DFT results

We ran transition-state theory on rev-vdW-DF2//r²SCAN+rVV10 on the reaction EtI → C2H4* + I* + H* (in which further bonds part too; EtI = iodoethane) on bare Ru(0001) slab (1.01 nm² periodic slab, gas held at 10 Pa) (remark: this method missed its lab check on sticking probabilities; a lower path may exist; a structure isn't fully relaxed; its electronic state is in doubt) and found that its log10 of the reaction probability per surface collision at 250 °C is 0.0.